First-principles data

## CdSnBi2 (space group I-42d), (110)-oriented surface, 7.1 Å film
DFT-r2SCAN results
surface energy: 0.35 J/m2

## Ba5Ag (space group P4/mmm), (110) surface, 8.8 Å film
DFT-r2SCAN results
surface energy: 0.34 J/m2

## VW3CN3 (space group P3m1), (11-20) surface, 5.7 Å film
DFT-r2SCAN results
surface energy: 2.71 J/m2

## VCoGe (space group Pnma), (010)-oriented surface, 5.5 Å film
DFT-r2SCAN results
remark: doubtful
surface energy: 2.13 J/m2

## LaRu2NiGa4 (space group R-3m), (10-10) surface, 4.8 Å film
r2SCAN+rVV10 results
remark: doubtful: it includes the strain energy of another functional's geometry
surface energy: 1.64 J/m2

## YCoSn (space group Pnma), (100)-oriented surface, 10.8 Å film
DFT (LDA) results
remark: doubtful: it includes the strain energy of another functional's geometry
surface energy: 1.61 J/m2

## MAX-phase Ti2GaC, (10-10)-oriented surface, 13.2 Å film
DFT-HSE06 results
remark: doubtful: it includes the strain energy of another functional's geometry
surface energy: 2.90 J/m2

## K2Li2ThS4 (space group C2/m), (010) surface, 6.2 Å film
GAM results
remark: doubtful: it includes the strain energy of another functional's geometry
surface energy: 0.63 J/m2

## SrMgGe3 (space group Cmcm), (001) surface, 4.0 Å film
DFT-r2SCAN results
remark: doubtful: it includes the strain energy of another functional's geometry
surface energy: 0.71 J/m2

## Nb3B4 (space group Immm), (010)-oriented surface, 8.2 Å film
DFT-PBEsol results
surface energy: 4.03 J/m2

## Pu (space group Fddd), (001)-oriented surface, 10.5 Å film
DFT-PBEsol results
surface energy: 2.76 J/m2

## KRhTe2 (space group R3m), (11-20) surface, 10.2 Å film
DFT-r2SCAN results
surface energy: 0.53 J/m2

## LaFeSi2 (space group R-3m), (11-20) surface, 7.8 Å film
AM05 results
remark: doubtful: it includes the strain energy of another functional's geometry
surface energy: 1.64 J/m2

## La3RhAu (space group Cmcm), (110)-oriented surface, 11.7 Å film
r2SCAN+SOC results
remark: doubtful: it includes the strain energy of another functional's geometry
surface energy: 0.92 J/m2

## IrNiSi (space group F-43m), (110)-oriented surface, 11.5 Å film
PET-OMat-S (machine-learned potential) results
surface energy: 2.01 J/m2

## YCuSe2 (space group P3m1), (11-20)-oriented surface, 6.1 Å film
DFT-HSE06 results
surface energy: 0.64 J/m2